Simulation summary

* Mn2AlO6, thin (10-10)-oriented layer, thickness ≈ 8 Å, indices referred to the ordered cell, Zn substituted for the outermost Mn: EV93 (remark: doubtful) vacuum work function 5.73 eV
* TaNb2Si6(001) (C222), d_slab = 6.6 Å: PBEsol vacuum work function 4.15 eV
* HfZr2TiN4(11-20) (P-6m2), d_slab = 4.6 Å: HISS vacuum work function 3.74 eV
* WB (tungsten monoboride), thin (100)-oriented layer, thickness ~10 Å, Mo replacing the outermost W atoms: HSE06 vacuum work function 4.43 eV
* PbZnSeTe, In substituting for Pb in a sheet, 1 in 9: PBEsol (remark: doubtful) vacuum work function 5.30 eV
* LuAu3, thin (100)-oriented layer, thickness ~7 Å, Cu replacing the outermost Au atoms: PBEsol vacuum work function 3.90 eV
* NbMoSe4 (C2/m), ultrathin sheet, 3 layers thick: r2SCAN+D3(BJ) vacuum work function 5.69 eV
* YB6 (yttrium hexaboride) (Pm-3m), (110)-oriented surface, d_slab = 14.4 Å: HSE06 vacuum work function 5.26 eV [experimental value: YB6 (Pm-3m): work function = 2.22 eV (Richardson work function, thermionic emission)]
* Ru3CuAl6 (Amm2), (010) surface, 8.7 Å film: HSE06 vacuum work function 4.68 eV
* Pt4Pd3Sb(100) (I4/mmm), d_slab = 7.9 Å: PBEsol vacuum work function 5.20 eV
* Au3Ag4(010) (Immm), d_slab = 4.1 Å: PBEsol (remark: doubtful) vacuum work function 4.84 eV
* Ag3O4, (010) film, about 9 Å thick, with N for the outermost O: r²SCAN vacuum work function 5.55 eV
* Lu2Cu2In(101) (P4/mbm), d_slab = 9.8 Å: PBEsol vacuum work function 3.38 eV
* Y5Sc4In4 (I4/m), (101) surface, 13.2 Å film: r²SCAN vacuum work function 3.17 eV
* Au2Cu13(100) (P-1), d_slab = 10.7 Å: HSE06 vacuum work function 4.33 eV
* SrAg2GaS4, (100) film, about 10 Å thick (on the ordered crystal's own axes), with Se for the outermost S: HSE06 vacuum work function 6.28 eV